First-principles data

With SevenNet-0+D3(BJ) (machine-learned potential), we obtain for a neutral N vacancy (site 3 of 4) in Ge3Si3N8 (C2) (28-atom cell, from the pure elements) a formation energy of 3.99 eV.
Calculations on a neutral Si interstitial in Si3GeSn2 (P3m1) (24-atom cell, from the pure elements) with DFT (PBE) yield a formation energy of 2.47 eV.
With DFT (PBEsol), we obtain for a neutral P vacancy in CaCuP (P63/mmc) (24-atom cell, from the pure elements) a formation energy of 3.87 eV.
With PBE+D3(BJ), we obtain for a neutral Ga self-interstitial in InGaAl2O6 (#146) (40-atom cell, chemical potentials of the pure elements) (remark: doubtful: it includes the strain energy of another functional's geometry) a formation energy of 6.49 eV.
With DFT (PBEsol), we obtain for a neutral Ir interstitial in fcc Ir (Fm-3m) (27-atom cell, from the pure elements) a formation energy of 11.74 eV.
With MACE-MPA-0 (machine-learned potential), we obtain for a neutral Al-on-Cu antisite in PtNiCuAl3 (I4/mmm) (24-atom cell, from the pure elements) a formation energy of 0.80 eV.
Calculations on a neutral Hf vacancy in HfRu (#65) (-2% biaxial (110) strain, 32-atom supercell, Ru-rich conditions) with DFT (PBEsol) yield a formation energy of 2.50 eV.
Calculations on a neutral W antisite on the Te site (site 5 of 7) in WMo3SeTe7 (#156) (36-atom cell, chemical potentials of the pure elements) with PET-OMat-S (machine-learned potential) (remark: doubtful: it includes the strain energy of another functional's geometry) yield a formation energy of 4.39 eV.
With SevenNet-l3i5 (machine-learned potential), we obtain for a neutral Cd vacancy in sphalerite-type CdSe (32-atom cell, Se-rich growth conditions) a formation energy of 1.46 eV.
With r2SCAN+rVV10, we obtain for a neutral Te antisite on the Bi site in Pb2Bi2Te5 (#164) (36-atom cell, chemical potentials of the pure elements) a formation energy of 1.06 eV.
With r2SCAN+rVV10, we obtain for a neutral Se vacancy (next to 2 Cd and 2 Zn) in Cd2ZnSe2Te (#8) (36-atom cell, chemical potentials of the pure elements) (remark: doubtful: it includes the strain energy of another functional's geometry) a formation energy of 2.91 eV.
Calculations on neutral H at an interstitial site in SnSiGeO6 (#1) (27-atom cell, chemical potentials of the pure elements) with SevenNet-0 (machine-learned potential) yield a formation energy of -0.32 eV.
With DFT (PBE), we obtain for a neutral Ti vacancy (8-fold site) in Ti5Ge3 (#193) (32-atom cell, Ti-rich growth conditions) a formation energy of 2.21 eV.
With AM05, we obtain for a neutral Ti vacancy (site 2 of 2) in NbTi3O8 (#65) (24-atom cell, chemical potentials of the pure elements) (remark: doubtful: it includes the strain energy of another functional's geometry) a formation energy of 9.27 eV.
With DFT (PBEsol), we obtain for a neutral C vacancy in antiperovskite Ti3TlC (35-atom cell, chemical potentials of the pure elements) a formation energy of 2.72 eV.
With PET-MAD-S 1.6 (machine-learned potential), we obtain for neutral C at an interstitial site in Pd3Cu (#139) (32-atom cell, Pd-rich growth conditions) a formation energy of 0.94 eV.
With DFT-LDA, we obtain for a neutral H interstitial in graphite (C) (P63/mmc) (48-atom cell, from the pure elements) (remark: doubtful: it includes the strain energy of another functional's geometry) a formation energy of 1.17 eV.
Calculations on a neutral Ag vacancy in YAu4Ag (#216) (24-atom cell, chemical potentials of the pure elements) with PET-OMAD-S (machine-learned potential) yield a formation energy of 0.92 eV.
With MACE-MPA-0+D3(BJ) (machine-learned potential), we obtain for a neutral O vacancy (next to 2 Nb, 4 O and 2 Y) in YNbO4 (#4) (24-atom cell, chemical potentials of the pure elements) a formation energy of 5.27 eV.
With r2SCAN meta-GGA, we obtain for a neutral P vacancy in AlInGaPSb2 (#4) (24-atom cell, chemical potentials of the pure elements) a formation energy of 2.99 eV.
With PET-MAD-S 1.6 (machine-learned potential), we obtain for a neutral Nb vacancy in HfNbN2 (#51) (32-atom cell, chemical potentials of the pure elements) a formation energy of 2.01 eV.
With DFT-LDA, we obtain for a neutral Se vacancy in a sheet of Ge2SSe (32-atom cell, chemical potentials of the pure elements) (remark: doubtful) a formation energy of 2.05 eV.
With vdW-DF-cx, we obtain for a neutral O self-interstitial in TiSi3O8 (#10) (48-atom cell, chemical potentials of the pure elements) (remark: doubtful: it includes the strain energy of another functional's geometry) a formation energy of 2.64 eV.
With DFT (PBEsol), we obtain for a neutral B vacancy (site 1 of 2) in VReB4 (#187) (24-atom cell, chemical potentials of the pure elements) a formation energy of 3.37 eV.
With DFT (PBE), we obtain for a neutral Sc vacancy in Sc3InN4 (#221) (32-atom cell, chemical potentials of the pure elements) (remark: doubtful) a formation energy of 8.65 eV.
With DFT (PBEsol), we obtain for a neutral O vacancy in sinoite (Si2N2O) (40-atom cell, chemical potentials of the pure elements) (remark: doubtful: it includes the strain energy of another functional's geometry) a formation energy of 5.37 eV.
Calculations on neutral O at an interstitial site in InGa2P3 (#156) (24-atom cell, chemical potentials of the pure elements) with WC (remark: doubtful: it includes the strain energy of another functional's geometry) yield a formation energy of -1.33 eV.
With AM05, we obtain for a neutral N self-interstitial in β-Si3N4 (#176) (28-atom cell, Si-rich growth conditions) (remark: doubtful: it includes the strain energy of another functional's geometry) a formation energy of 7.17 eV.
Calculations on a neutral Sn vacancy in SnSi3Ge4 (P-43m) (32-atom cell, from the pure elements) with TPSS (remark: doubtful: it includes the strain energy of another functional's geometry) yield a formation energy of 2.19 eV.
Calculations on a neutral Ag-on-S antisite (next to 1 Ag and 3 Al) in AgAl5S8 (F-43m) (28-atom cell, from the pure elements) with PET-OMat-S (machine-learned potential) yield a formation energy of 3.44 eV.
With DFT (PBE), we obtain for neutral O at an interstitial site in WC-type NbN (-0.5% biaxial (0001) strain, 36-atom supercell, Nb-rich conditions) a formation energy of 0.73 eV.
Calculations on neutral B at an interstitial site in δ-MoN (#186) (32-atom cell, Mo-rich growth conditions) with DFT-LDA (remark: doubtful: it includes the strain energy of another functional's geometry) yield a formation energy of 3.20 eV.